Relaxed structures from a DFT study of these cases:
- tricarbonyl(trimethylenemethane)ruthenium adsorbed on a full inhibitor layer of butylsilane (bound by SiH3(nBu) → SiC4H10* + H2; 6.3 per nm²) on bare Ru(0001)
- the reaction Ru(tmm)(CO)3 → Ru(tmm)(CO)2* + CO* (Ru(tmm)(CO)3 = tricarbonyl(trimethylenemethane)ruthenium) at a full inhibitor layer of butylsilane (bound by SiH3(nBu) → SiC4H10* + H2; 6.3 per nm²) on bare Ru(0001)
- the reaction Ru(tmm)(CO)3 → C7H5O3Ru* + H* (by C-H scission; Ru(tmm)(CO)3 = tricarbonyl(trimethylenemethane)ruthenium) at a full inhibitor layer of butylsilane (bound by SiH3(nBu) → SiC4H10* + H2; 6.3 per nm²) on bare Ru(0001)
- the reaction [C4H10Si]* + Ru(tmm)(CO)3 → [C4H10Si]Ru(tmm)(CO)2* + CO (Ru(tmm)(CO)3 = tricarbonyl(trimethylenemethane)ruthenium) at a full inhibitor layer of butylsilane (bound by SiH3(nBu) → SiC4H10* + H2; 6.3 per nm²) on bare Ru(0001)
- tricarbonyl(trimethylenemethane)ruthenium adsorbed on a full inhibitor layer of butylsilane (bound by SiH3(nBu) → SiC4H10* + H2; 6.3 per nm²), less one molecule per cell, on bare Ru(0001)
- the reaction Ru(tmm)(CO)3 → Ru(tmm)(CO)2* + CO* (Ru(tmm)(CO)3 = tricarbonyl(trimethylenemethane)ruthenium) at a full inhibitor layer of butylsilane (bound by SiH3(nBu) → SiC4H10* + H2; 6.3 per nm²), less one molecule per cell, on bare Ru(0001)
- the reaction Ru(tmm)(CO)3 → C7H5O3Ru* + H* (by C-H scission; Ru(tmm)(CO)3 = tricarbonyl(trimethylenemethane)ruthenium) at a full inhibitor layer of butylsilane (bound by SiH3(nBu) → SiC4H10* + H2; 6.3 per nm²), less one molecule per cell, on bare Ru(0001)
- the reaction [C4H10Si]* + Ru(tmm)(CO)3 → [C4H10Si]Ru(tmm)(CO)2* + CO (Ru(tmm)(CO)3 = tricarbonyl(trimethylenemethane)ruthenium) at a full inhibitor layer of butylsilane (bound by SiH3(nBu) → SiC4H10* + H2; 6.3 per nm²), less one molecule per cell, on bare Ru(0001)

They can include metastable forms and reference structures, such as a clean host or a free molecule. Learned potentials proposed many of the starting structures, and made any amorphous part.

A slab (C43H96O3Ru101Si9), relaxed in r2SCAN+rVV10 with the first 50 atoms held:
252
Lattice="13.485 0 0 -6.7425 11.6784 0 0 0 32.5" pbc="T T F"
Ru 0 1.557 6
Ru 2.697 1.557 6
Ru 5.394 1.557 6
Ru 8.091 1.557 6
Ru 10.788 1.557 6
Ru -1.349 3.893 6
Ru 1.348 3.893 6
Ru 4.045 3.893 6
Ru 6.742 3.893 6
Ru 9.439 3.893 6
Ru -2.697 6.229 6
Ru 0 6.229 6
Ru 2.697 6.229 6
Ru 5.394 6.229 6
Ru 8.091 6.229 6
Ru -4.046 8.564 6
Ru -1.349 8.564 6
Ru 1.348 8.564 6
Ru 4.045 8.564 6
Ru 6.742 8.564 6
Ru -5.394 10.9 6
Ru -2.697 10.9 6
Ru 0 10.9 6
Ru 2.697 10.9 6
Ru 5.394 10.9 6
Ru 1.348 0.779 8.126
Ru 4.045 0.779 8.126
Ru 6.742 0.779 8.126
Ru 9.439 0.779 8.126
Ru 12.136 0.779 8.126
Ru 0 3.114 8.126
Ru 2.697 3.114 8.126
Ru 5.394 3.114 8.126
Ru 8.091 3.114 8.126
Ru 10.788 3.114 8.126
Ru -1.349 5.45 8.126
Ru 1.348 5.45 8.126
Ru 4.045 5.45 8.126
Ru 6.742 5.45 8.126
Ru 9.439 5.45 8.126
Ru -2.697 7.786 8.126
Ru 0 7.786 8.126
Ru 2.697 7.786 8.126
Ru 5.394 7.786 8.126
Ru 8.091 7.786 8.126
Ru -4.046 10.121 8.126
Ru -1.349 10.121 8.126
Ru 1.348 10.121 8.126
Ru 4.045 10.121 8.126
Ru 6.742 10.121 8.126
Ru -0.004 1.539 10.242
Ru 10.792 1.546 10.229
Ru 2.703 1.558 10.249
Ru 5.405 1.568 10.243
Ru 8.095 1.552 10.205
Ru -1.364 3.904 10.231
Ru 1.356 3.89 10.224
Ru 4.063 3.891 10.19
Ru 6.725 3.887 10.238
Ru 9.446 3.911 10.223
Ru -2.683 6.231 10.203
Ru -0.016 6.218 10.241
Ru 2.701 6.237 10.229
Ru 5.384 6.24 10.237
Ru 8.095 6.226 10.242
Ru -4.041 8.581 10.242
Ru -1.362 8.572 10.233
Ru 1.349 8.562 10.247
Ru 4.064 8.559 10.192
Ru 6.729 8.561 10.241
Ru -2.69 10.9 10.221
Ru -0.005 10.889 10.215
Ru 2.694 10.899 10.244
Ru 5.391 10.909 10.229
Ru -5.388 10.903 10.251
Ru 6.816 0.708 12.297
Ru 9.395 0.747 12.302
Ru 2.694 3.108 12.3
Ru 8.106 3.06 12.315
Ru 10.757 3.08 12.345
Ru 1.357 5.436 12.333
Ru 4.025 5.415 12.339
Ru 8.103 7.772 12.347
Ru -4.023 10.105 12.341
Ru 3.984 10.069 12.328
Ru -1.339 10.152 12.335
Ru 1.345 10.155 12.302
Ru 4.031 0.734 12.374
Ru 1.363 0.762 12.387
Ru 12.112 0.78 12.368
Ru 0.023 3.083 12.361
Ru 5.385 3.103 12.4
Ru 6.755 5.425 12.393
Ru 9.434 5.433 12.362
Ru -1.364 5.451 12.392
Ru -2.717 7.759 12.352
Ru 0.005 7.768 12.392
Ru 2.708 7.783 12.361
Ru 5.371 7.786 12.353
Ru 6.758 10.094 12.399
H 10.796 1.617 13.395
H 3.978 3.902 13.404
H -2.762 6.276 13.43
H 2.799 9.323 13.441
H 8.204 2.794 13.959
H 1.4 5.344 14.042
H 8.159 7.679 14.05
H 4.013 0.636 14.101
Si 5.549 1.453 14.087
Si 1.404 2.464 14.138
Si -1.362 3.831 14.082
Si 8.114 4.601 14.112
Si 5.332 6.231 14.101
Si 1.373 7.051 14.125
Si -1.389 8.629 14.089
Si -5.327 9.417 14.149
Si 5.3 10.832 14.062
H 1.386 0.787 14.17
H 10.423 1.019 15.698
H 3.083 2.995 15.739
H 1.787 4.147 15.735
C 1.993 3.071 15.828
C 6.074 1.312 15.894
H 7.098 1.707 15.884
C -1.679 3.568 15.922
H 4.019 5.388 15.929
C 5.003 5.874 15.937
H -2.725 7.877 15.93
C -1.753 8.387 15.933
C 5.029 11.01 15.909
H 10.723 3.445 16.007
C 8.147 4.355 15.977
C 1.523 7.12 15.996
C 8.068 9.317 16.034
H 6.182 0.239 16.082
H 0.947 9.213 16.121
H -1.248 2.594 16.181
H 8.858 3.545 16.163
H 7.171 3.93 16.239
H 7.082 8.865 16.196
H 2.888 11.225 16.202
C 10.545 0.135 16.337
H 5.702 5.098 16.256
H 2.389 6.516 16.283
H -1.04 7.663 16.336
H 5.915 11.521 16.294
H 0.651 6.593 16.398
H -4.695 8.559 16.356
H 5.021 10.019 16.376
H -2.409 10.401 16.36
H -5.765 11.426 16.44
H 7.877 6.424 16.54
H 2.623 8.915 16.485
H -1.628 5.615 16.577
H 4.407 7.851 16.572
C 1.616 8.508 16.63
H 5.032 3.008 16.756
H -0.124 4.755 16.821
H 9.509 5.834 16.756
C -1.811 9.615 16.835
C -1.21 4.65 16.884
C 8.454 5.552 16.867
C 5.017 7.02 16.941
H -0.807 10.034 16.95
C -5.293 10.562 16.915
C 5.27 1.969 17.015
H 6.033 7.415 17.04
H -4.243 10.841 17.025
H 4.305 1.459 17.128
C 1.572 2.598 17.215
H 0.488 2.471 17.288
H 2.006 1.616 17.419
H 9.38 2.289 17.708
C 10.685 0.575 17.791
H 11.596 1.179 17.888
H 1.627 4.584 18.021
C 1.273 8.451 18.116
H -3.402 8.924 18.097
H 8.57 0.797 18.156
H 6.965 2.5 18.211
H 3.131 3.717 18.163
H 3.489 6.253 18.244
H 0.248 8.08 18.219
C -2.377 9.289 18.214
H 6.539 9.974 18.157
C 9.489 1.366 18.281
C 6.029 1.947 18.339
C 2.048 3.601 18.266
C -1.602 4.366 18.329
C 8.141 5.266 18.333
C 4.523 6.604 18.323
C -5.911 10.309 18.292
H 10.794 4.264 18.389
H 7.076 5.021 18.42
H 0.79 10.547 18.369
H 4.108 11.371 18.421
H 6.319 0.916 18.564
H -1.195 3.391 18.618
H 8.676 4.362 18.649
H 1.907 7.701 18.601
H -1.814 8.454 18.643
H 5.102 5.74 18.667
H -2.783 11.357 18.729
H -5.385 9.469 18.758
C 1.411 9.78 18.837
H 2.442 10.139 18.81
H 0.24 0.641 18.854
H -1.567 6.408 19.035
H 7.943 7.327 18.951
H 4.114 8.628 18.976
H 9.55 6.654 19.219
C -2.345 10.463 19.182
C -5.889 11.5 19.235
H 9.578 1.635 19.334
H 4.976 3.564 19.335
C -1.128 5.442 19.295
H -0.042 5.556 19.261
C 8.482 6.426 19.254
C 4.626 7.732 19.336
H 1.867 0.201 19.366
C 5.255 2.522 19.513
H 5.667 8.007 19.516
H -1.322 10.712 19.468
H 4.334 1.961 19.689
C 1.705 3.252 19.707
H 0.626 3.153 19.847
H 1.111 9.705 19.885
H 2.162 2.31 20.012
H -2.902 10.247 20.096
H -6.272 11.226 20.22
H -1.408 5.215 20.326
H 8.217 6.213 20.292
H 4.182 7.464 20.298
H 5.844 2.486 20.431
H 2.057 4.027 20.391
H 11.837 2.416 20.7
H 10.218 3.262 20.902
O 4.825 10.385 20.977
O 7.497 0.679 21.376
C 11.01 2.674 21.352
C 4.325 11.221 21.578
C 8.537 0.782 21.842
Ru 10.286 0.956 22.597
H -0.42 1.618 22.676
C 11.247 2.797 22.756
H 9.256 3.565 23.148
C 12.21 1.884 23.286
C 10.072 2.977 23.551
C 3.202 11.599 24.168
H 12.356 1.842 24.358
H 10.164 2.964 24.629
O 3.019 11.013 25.132

A slab (C43H96O3Ru101Si9), relaxed in r2SCAN+rVV10 with the first 50 atoms held:
252
Lattice="13.485 0 0 -6.7425 11.6784 0 0 0 32.5" pbc="T T F"
Ru 0 1.557 6
Ru 2.697 1.557 6
Ru 5.394 1.557 6
Ru 8.091 1.557 6
Ru 10.788 1.557 6
Ru -1.349 3.893 6
Ru 1.348 3.893 6
Ru 4.045 3.893 6
Ru 6.742 3.893 6
Ru 9.439 3.893 6
Ru -2.697 6.229 6
Ru 0 6.229 6
Ru 2.697 6.229 6
Ru 5.394 6.229 6
Ru 8.091 6.229 6
Ru -4.046 8.564 6
Ru -1.349 8.564 6
Ru 1.348 8.564 6
Ru 4.045 8.564 6
Ru 6.742 8.564 6
Ru -5.394 10.9 6
Ru -2.697 10.9 6
Ru 0 10.9 6
Ru 2.697 10.9 6
Ru 5.394 10.9 6
Ru 1.348 0.779 8.126
Ru 4.045 0.779 8.126
Ru 6.742 0.779 8.126
Ru 9.439 0.779 8.126
Ru 12.136 0.779 8.126
Ru 0 3.114 8.126
Ru 2.697 3.114 8.126
Ru 5.394 3.114 8.126
Ru 8.091 3.114 8.126
Ru 10.788 3.114 8.126
Ru -1.349 5.45 8.126
Ru 1.348 5.45 8.126
Ru 4.045 5.45 8.126
Ru 6.742 5.45 8.126
Ru 9.439 5.45 8.126
Ru -2.697 7.786 8.126
Ru 0 7.786 8.126
Ru 2.697 7.786 8.126
Ru 5.394 7.786 8.126
Ru 8.091 7.786 8.126
Ru -4.046 10.121 8.126
Ru -1.349 10.121 8.126
Ru 1.348 10.121 8.126
Ru 4.045 10.121 8.126
Ru 6.742 10.121 8.126
Ru 0.039 1.536 10.234
Ru 5.384 1.557 10.214
Ru 8.099 1.579 10.213
Ru 10.796 1.551 10.213
Ru -1.355 3.904 10.207
Ru 1.365 3.891 10.231
Ru 4.048 3.885 10.2
Ru 6.749 3.902 10.202
Ru 9.422 3.899 10.215
Ru -2.698 6.227 10.222
Ru 0.002 6.216 10.236
Ru 2.691 6.223 10.218
Ru 5.392 6.239 10.234
Ru 8.09 6.235 10.236
Ru -4.057 8.583 10.227
Ru -1.37 8.574 10.221
Ru 1.353 8.567 10.226
Ru 4.065 8.556 10.174
Ru -0.015 10.86 10.218
Ru 2.696 10.891 10.221
Ru 5.389 10.915 10.205
Ru 2.68 1.55 10.281
Ru 6.742 8.561 10.251
Ru -5.375 10.932 10.265
Ru -2.674 10.92 10.261
Ru 6.764 0.75 12.242
Ru 9.471 0.75 12.269
Ru 12.128 0.785 12.334
Ru 0.016 3.087 12.323
Ru 5.414 3.094 12.321
Ru 10.797 3.099 12.305
Ru 4.049 5.441 12.294
Ru -2.735 7.779 12.326
Ru 0.002 7.759 12.334
Ru 2.706 7.79 12.311
Ru 1.373 10.099 12.3
Ru 3.996 10.087 12.281
Ru 6.678 10.105 12.338
Ru 8.063 3.07 12.413
Ru -1.346 5.431 12.368
Ru 6.711 5.401 12.381
Ru 9.417 5.427 12.362
Ru 1.336 5.484 12.436
Ru 5.372 7.783 12.373
Ru 8.093 7.818 12.419
Ru -4.017 10.089 12.352
Ru 4.112 0.801 12.517
Ru 2.781 3.075 12.503
Ru -1.336 10.055 12.622
Ru 1.325 0.715 12.943
H 2.77 4.692 13.347
H 9.479 3.85 13.361
H -2.777 6.253 13.354
H 3.947 8.625 13.396
H 11.224 1.822 13.462
H 2.876 0.533 13.748
C 8.112 1.654 13.865
C 4.196 2.719 13.915
C -0.015 11.158 13.931
Si -1.362 3.832 14.085
H 1.122 5.606 14.125
Si 5.277 6.202 14.132
Si 1.376 7.32 14.142
H 8.127 7.764 14.131
Si 5.208 10.946 14.069
Si 1.261 2.724 14.233
Si 8.059 6.057 14.169
Si -1.425 8.173 14.179
Si -5.456 10.114 14.164
O 9.118 1.123 14.383
O 0.968 10.522 14.407
Si -2.099 11.258 14.423
H 1.03 0.904 14.574
Ru 6.194 1.53 14.558
O 4.302 2.681 15.15
H 3.554 10.186 15.532
H -2.128 6.445 15.615
H 10.738 2.749 15.702
H 8.185 3.04 15.666
H 2.396 4.192 15.656
C -1.75 3.188 15.823
H 6.626 3.934 15.752
H 9.153 4.788 15.835
H 3.66 5.739 15.84
H 6.932 8.858 15.839
C 4.52 10.633 15.807
H -1.077 2.327 15.93
C 7.119 2.975 15.868
C 1.511 3.593 15.893
H 0.682 4.309 15.917
C 8.71 5.785 15.932
C 4.728 5.956 15.937
C -1.575 7.339 15.921
C 7.799 9.523 15.95
H 9.557 6.473 15.967
C 1.69 7.473 15.999
H -0.574 6.962 16.131
H 2.777 7.459 16.051
H 8.015 0.532 16.209
H -4.849 8.857 16.188
H 5.111 9.823 16.242
H -3.271 10.02 16.181
C -2.535 10.821 16.167
H 5.153 5.001 16.263
H 10.333 0.793 16.437
H 1.664 9.58 16.448
C 6.993 0.783 16.484
H 1.366 6.535 16.467
H -1.585 10.358 16.457
H 0.131 8.828 16.686
H 4.383 7.931 16.777
C 1.2 8.665 16.818
H 6.832 11.262 16.792
C 11.003 0.039 16.855
H 2.891 0.643 16.945
C 6.806 2.128 17.022
H -2.56 4.73 17.043
C 4.946 7.023 17.012
H 5.988 7.333 17.028
H -0.235 11.643 17.012
H 11.925 0.556 17.131
H 4.561 1.057 17.114
C -1.719 4.04 17.08
H -0.824 4.664 17.118
H 6.934 5.468 17.147
H -3.254 7.975 17.149
C -5.928 10.502 17.09
C 3.868 0.221 17.181
C 7.939 5.874 17.25
C -2.162 7.898 17.222
H 2.688 2.54 17.341
C 1.71 3.02 17.291
H -5.016 11.041 17.32
H -1.818 8.91 17.407
H 0.96 2.26 17.539
H 7.827 6.926 17.531
H 2.713 10.591 17.755
H 2.407 4.907 17.954
H 8.669 4.065 18.146
H 6.138 9.269 18.107
C 3.619 11.091 18.089
C 6.236 2.494 18.183
H 0.706 4.67 18.244
H -1.019 2.42 18.289
H 10.734 2.607 18.263
C -1.818 3.169 18.33
C 1.677 4.171 18.297
H -2.059 6.055 18.34
C 1.505 8.476 18.304
C 7.066 9.792 18.345
H 6.008 3.53 18.4
C 8.628 5.133 18.389
H 3.45 6.379 18.4
C 4.534 6.509 18.392
H 4.953 5.506 18.53
H 9.657 5.48 18.459
C -1.81 7.1 18.472
H 2.582 8.562 18.463
H 4.279 10.304 18.468
H -0.726 7.126 18.617
H 1.248 7.452 18.6
H 7.788 9.01 18.617
H -3.473 10.424 18.642
C -2.858 11.332 18.599
H -1.836 11.006 18.828
H 9.274 1.109 18.903
H 5.994 1.755 18.936
H 0.945 10.496 18.887
H -0.314 9.297 19.133
C 10 0.357 19.226
C 0.762 9.464 19.192
H 6.249 11.588 19.244
H 2.407 0.996 19.429
H 4.483 8.381 19.503
C 6.845 10.717 19.532
H 10.875 0.875 19.622
C 4.93 7.386 19.571
H 6.011 7.513 19.629
H -3.602 7.617 19.57
C 3.413 0.641 19.653
H 4.061 1.517 19.686
C 1.976 3.809 19.741
C -1.752 3.872 19.681
H 6.91 5.013 19.719
C 7.954 5.329 19.739
C -2.517 7.634 19.709
H -0.859 4.494 19.776
H 2.996 3.438 19.854
H 10.866 4.508 19.858
H -2.235 8.667 19.925
H -5.694 11.081 19.933
H 7.976 6.379 20.041
H 1.296 3.037 20.112
H 2.807 11.479 20.051
H 1.055 9.366 20.24
H 6.315 10.207 20.34
H 1.866 4.683 20.388
H -1.723 3.135 20.487
H 8.456 4.751 20.517
H 4.596 6.94 20.51
H 3.4 0.194 20.649
H -2.287 7.033 20.591
